{"formula": "gallium nitride GaN", "case": "substitutional C on the N site (C(N)), 1 in every 18 substituted", "xc": "LAK", "theoretical largest eigenvalue gap in the neighborhood of the Fermi level [eV]": 2.335, "theoretical energy of the lowest unoccupied state relative to the highest occupied state [eV]": 0.000, "measured": "undoped GaN (wurtzite, P63mc): band gap = 3.5 eV (300 K)"}
{"formula": "monoclinic magnesium cadmium tin oxide Mg₂CdSnO₄", "sg": "#6", "case": "substitutional Ga on the Mg site (Ga(Mg)) (site 1 of 2), 1 in every 8 substituted", "xc": "rev-vdW-DF2", "remark": "doubtful", "theoretical largest eigenvalue gap in the neighborhood of the Fermi level [eV]": 0.229}
{"formula": "hexagonal indium gallium aluminum oxide In₂GaAlO₆", "sg": "#187", "case": "neutral O vacancy defect (v(O)) (next to 1 Ga and 3 In), periodic cell with 30 atoms", "xc": "DFT (LDA)", "theoretical largest eigenvalue gap in the neighborhood of the Fermi level [eV]": 0.639, "theoretical energy of the lowest unoccupied state relative to the highest occupied state [eV]": 0.411}
{"formula": "LaYAl2O6", "sg": "R32", "case": "neutral La-on-Y antisite, 40-atom cell", "xc": "DFT-PBE", "theoretical largest eigenvalue gap in the neighborhood of the Fermi level [eV]": 4.432, "theoretical energy of the lowest unoccupied state relative to the highest occupied state [eV]": 4.432}